1. Pt2CuAl in P4/mmm, Zn substituting for Al, 1 in 8: DFT (PBEsol) substitutional energy 1.18 eV
2. Nb3Se5 in P1, Cl substituting for Se (site 4 of 10), 1 in 30: r2SCAN meta-GGA substitutional energy 0.37 eV
3. PtPd6Au intermetallic in P4/mmm, substitutional Ir on the Pt site, 1 in 4: MACE-MPA-0 (machine-learned potential) substitutional energy 0.63 eV
4. Pt5PbSi (platinum lead silicide) in P4/mmm, substitutional Bi on the Si site, 1 in 4: MACE-MPA-0 (machine-learned potential) substitutional energy 3.59 eV
5. W2Ir5Pt intermetallic in Amm2, substitutional Rh on the Ir site (site 2 of 3), 1 in 20: DFT-LDA (remark: doubtful: it includes the strain energy of another functional's geometry) substitutional energy -0.04 eV
6. Rh7Co intermetallic in Fm-3m, substitutional Ni on the Co site, 1 in 4: HSE06 hybrid DFT (remark: not the ground state; doubtful: the cell isn't fully relaxed) substitutional energy 0.58 eV
7. Zr3AlC2 MAX phase in P63/mmc, substitutional Cd on the Zr site (6-fold site), 1 in 18: r2SCAN meta-GGA substitutional energy 5.77 eV
8. Mg3Nb6O11 (magnesium niobium oxide) in P-3m1, substitutional Pd on the Nb site, 1 in 12: r2SCAN meta-GGA substitutional energy 3.84 eV
9. MgNi2IrO6 (magnesium nickel iridium oxide) in R3, substitutional Pt on the Ni site (site 1 of 2), 1 in 8: r2SCAN meta-GGA (remark: doubtful: the cells may be in different spin or electronic states, so their differences needn't come from the stated change) substitutional energy 2.33 eV
10. M-type LuTaO4 in C2/c, Te substituting for Lu, 1 in 4: r2SCAN+D3(BJ) substitutional energy 10.60 eV
11. LaRuFeSi2 (lanthanum ruthenium iron silicide) in I-4m2, substitutional Zr on the La site, 1 in 5: r2SCAN meta-GGA substitutional energy 0.83 eV
12. Pt5Al intermetallic in Cmmm, substitutional Au on the Pt site (site 1 of 3), 1 in 30: HSE06 hybrid DFT (remark: doubtful: it includes the strain energy of another functional's geometry) substitutional energy 0.73 eV
13. Tl2Pb2Se3 (thallium lead selenide) in P-1, substitutional Bi on the Pb site, 1 in 8: r2SCAN meta-GGA (remark: doubtful: it includes the strain energy of another functional's geometry) substitutional energy 1.11 eV
14. C4 Nb1 Si2 W1 in P3m1, substitutional B on the C site (next to 1 Si and 3 W), 1 in 16: HSE06 hybrid DFT substitutional energy 0.55 eV
15. LaSc2Rh9 intermetallic in C2/m, substitutional Ni on the Rh site (12-fold site), 1 in 27: SevenNet-l3i5 (machine-learned potential) substitutional energy -0.04 eV
16. Sn3Si5C6Ge2 in P1, Al substituting for Si (site 5 of 5), 1 in 10: DFT (PBEsol) substitutional energy -0.98 eV
17. Mo2P3 in P-6m2, Te substituting for P (6-fold site), 1 in 21: DFT (PBEsol) substitutional energy 3.25 eV
18. AgCu4Bi intermetallic in F-43m, substitutional Pd on the Cu site, 1 in 16: HSE06 hybrid DFT substitutional energy -0.62 eV
19. Co5NiS8 in F-43m, Au substituting for Ni, 1 in 4: rev-vdW-DF2 (remark: doubtful: it includes the strain energy of another functional's geometry) substitutional energy 1.41 eV
20. CsKPdH4 (cesium potassium palladium hydride) in I-4m2, substitutional Rb on the Cs site, 1 in 4: rVV10 substitutional energy -0.10 eV
21. magnesium heptaboride (MgB7) in C2/m, substitutional Lu on the Mg site (2-fold site), 1 in 8: PET-OMat-S+D3(BJ) (machine-learned potential) substitutional energy -1.77 eV
22. Ta3Ti2VC6 in P-1, Mo substituting for Ta (site 2 of 2), 1 in 6: r2SCAN+SOC (remark: doubtful: it includes the strain energy of another functional's geometry) substitutional energy 1.49 eV
23. KNaC2 (potassium sodium carbide) in Pnma, substitutional Cs on the K site, 1 in 8: PET-OMat-S (machine-learned potential) substitutional energy 0.35 eV
24. MgMoN2 in P63/mmc, Cd substituting for Mg, 1 in 8: DFT (PBEsol) substitutional energy 4.11 eV